First-principles data

Q: What does PBEsol on HSE06 geometries give for a complex of antisite Si on the Hf sublattice and a substitutional Ti impurity at the Hf site in HfSiO4 (I4_1/amd) (charge -1, spin 1/2, about Cs symmetry, nucleus: Ti with 7 O at 1.97 to 2.21 Å, part of the defect and with the most spin) (remark: not checked against measurements)?
A: The quadrupole coupling eQVzz/h of ⁴⁷Ti is 41.1 MHz.

Q: What does r2SCAN on HSE06 geometries give for a substitutional Ru impurity at the Ti site in rutile TiO2 (charge +2, spin 1, about C2 symmetry, nucleus: Ti with 6 O at 1.89 to 2.13 Å, 3.66 Å from the atom with the most spin, mean of 2 alike) (remark: not checked against measurements; the sign means little, as η is near 1)?
A: The quadrupole coupling eQVzz/h of ⁴⁷Ti is 24.2 MHz.

Q: What does DFT-HSE06 give for a substitutional Ti impurity at the B site in BN (F-43m) (charge 0, spin 1/2, about D2d symmetry, nucleus: Ti with 4 N at 1.85 Å, part of the defect and with the most spin) (remark: not checked against measurements)?
A: The quadrupole coupling eQVzz/h of ⁴⁷Ti is 41.8 MHz and the field-gradient asymmetry η is 0.00.

Task: estimate the DD-PBE0 on HSE06 geometries result for a substitutional Ti impurity at the Hf site in HfO2 (Pca2_1) (charge +1, spin 1/2, about C1 symmetry, nucleus: Ti with 7 O at 1.89 to 2.26 Å, part of the defect, 2.14 Å from the atom with the most spin) (remark: not checked against measurements; a lower, rearranged state exists; the electron may be partly the host's own).
Answer: quadrupole coupling eQVzz/h of ⁴⁷Ti 30.5 MHz

Task: estimate the DFT-HSE06 result for a substitutional Tc impurity at the Ti site in antiferrodistortive SrTiO3 (charge 0, spin 3/2, about C1 symmetry, nucleus: Ti with 6 O at 1.88 to 2.05 Å, 3.9 Å from the atom with the most spin, mean of 3 alike) (remark: not checked against measurements; some of the distortion may be the host's own).
Answer: quadrupole coupling eQVzz/h of ⁴⁷Ti 3.05 MHz and field-gradient asymmetry η 0.46